Computed values

- short-circuited TiN(111)/Hf0.5Zr0.5O2(001)/TiN(111) capacitor with a polar Pca2_1 film and Ti-terminated electrodes, 8 cation planes thick, ordered alloy, at -2% biaxial strain, rock-salt TiN strained to fit the film, abrupt single-domain model, polarization counted from cubic fluorite, at the interface that the polarization points toward: r2SCAN+rVV10 (remark: not checked against measurements; the film reconstructed here) distance between the film's outermost cation plane and the first electrode plane 2.61 angstrom, buckling of the interfacial electrode plane 0.25 angstrom, areal charge density σ of the nearer electrode half from Bader analysis 5.55 e/nm², average Bader charge per O atom in the film's outermost O layer -1.40 e, largest outward offset of the film's O from its terminal cation layer 1.46 angstrom
- wurtzite AlN(0001) capacitor with short-circuited Ir(111) electrodes, 8 cation planes thick, fcc Ir strained to fit the film, abrupt single-domain model, at the interface that the polarization points toward: r2SCAN+rVV10 (remark: not checked against measurements) distance between the film's outermost cation plane and the first electrode plane 2.44 angstrom, buckling of the interfacial electrode plane 0.05 angstrom, areal charge density σ of the nearer electrode half from Bader analysis -6.46 e/nm², average Bader charge per N atom in the film's outermost N layer -2.36 e, largest outward offset of the film's N from its terminal cation layer -0.61 angstrom
- shorted thin-film capacitor of wurtzite-structured Zn0.67Mg0.33O(0001) with Ti-terminated TiN(111) as top and bottom electrodes, 8 cation planes thick, ordered alloy with zigzag chains of the rarer cation, rock-salt TiN strained to fit the film, single domain, at the interface that the polarization points away from: r2SCAN+rVV10 (remark: not checked against measurements; the electrode is strained by up to 6.1%; an interface reacted) distance between the film's outermost cation plane and the first electrode plane 2.49 angstrom, buckling of the interfacial electrode plane 0.00 angstrom, areal charge density σ of the nearer electrode half from Bader analysis 9.40 e/nm², average Bader charge per O atom in the film's outermost O layer -1.43 e, largest outward offset of the film's O from its terminal cation layer 1.08 angstrom
- wurtzite Al0.67Sc0.33N(0001) capacitor with short-circuited Al(111) electrodes, 8 cation planes thick, ordered alloy with zigzag chains of the rarer cation, fcc Al strained to fit the film, abrupt single-domain model, with 1 N added for each outermost cation at its top interface, polarized toward the top interface, at the interface that the polarization points away from: r2SCAN+rVV10 (remark: not checked against measurements; an electrode reconstructed) distance between the film's outermost cation plane and the first electrode plane 2.57 angstrom, buckling of the interfacial electrode plane 0.88 angstrom, areal charge density σ of the nearer electrode half from Bader analysis 5.65 e/nm², average Bader charge per N atom in the film's outermost N layer -2.29 e, largest outward offset of the film's N from its terminal cation layer 0.54 angstrom
- a shorted capacitor of polar (Pca21) Hf0.5Zr0.5O2 (001) between Mo(110) electrodes, 8 cation planes thick, ordered alloy, bcc Mo strained to fit the film, abrupt single-domain model, polarization counted from cubic fluorite, with Ta in place of all the outermost cations and 1/2 O added for each outermost cation at its top interface, polarized away from the top interface, at the interface that the polarization points toward: r2SCAN+rVV10 (remark: not checked against measurements; the film reconstructed here) distance between the film's outermost cation plane and the first electrode plane 2.56 angstrom, buckling of the interfacial electrode plane 0.37 angstrom, areal charge density σ of the nearer electrode half from Bader analysis 0.54 e/nm², average Bader charge per O atom in the film's outermost O layer -1.25 e, largest outward offset of the film's O from its terminal cation layer 1.23 angstrom
- shorted thin-film capacitor of wurtzite-structured Al0.67Sc0.33N(0001) with Ti-terminated TiN(111) as top and bottom electrodes, 8 cation planes thick, ordered alloy with zigzag chains of the rarer cation, at -1% biaxial strain, rock-salt TiN strained to fit the film, abrupt single-domain model, at the interface that the polarization points toward: r2SCAN+rVV10 (remark: not checked against measurements; the electrode is strained by up to 6.5%) distance between the film's outermost cation plane and the first electrode plane 2.62 angstrom, buckling of the interfacial electrode plane 0.21 angstrom, areal charge density σ of the nearer electrode half from Bader analysis -0.29 e/nm², average Bader charge per N atom in the film's outermost N layer -2.23 e, largest outward offset of the film's N from its terminal cation layer -0.54 angstrom
- a shorted capacitor of tetragonal (P4mm) PbTiO3 (001) between Pt(001) electrodes, 17 cation planes thick, ending in TiO2, fcc Pt strained to fit the film, abrupt single-domain model, with Zr in place of all the outermost cations at its top interface, polarized away from the top interface, at the interface that the polarization points away from: r2SCAN+rVV10 (remark: not checked against measurements) distance between the film's outermost cation plane and the first electrode plane 2.66 angstrom, buckling of the interfacial electrode plane 0.00 angstrom, areal charge density σ of the nearer electrode half from Bader analysis 2.09 e/nm², average Bader charge per O atom in the film's outermost O layer -1.18 e, largest outward offset of the film's O from its terminal cation layer 0.58 angstrom
- MFM capacitor at 0 V (ferroelectric: tetragonal P4mm BaTiO3 (001), both electrodes: Pd (001)), 17 cation planes thick, ending in TiO2, fcc Pd strained to fit the film, abrupt single-domain model, at the interface that the polarization points toward: r2SCAN+rVV10 (remark: not checked against measurements) distance between the film's outermost cation plane and the first electrode plane 2.05 angstrom, buckling of the interfacial electrode plane 0.00 angstrom, areal charge density σ of the nearer electrode half from Bader analysis -0.03 e/nm², average Bader charge per O atom in the film's outermost O layer -1.18 e, largest outward offset of the film's O from its terminal cation layer -0.09 angstrom